First-principles data

HSEsol run on LaNiSb in F-43m, No. 216 finished: calculated band gap = 0.69 eV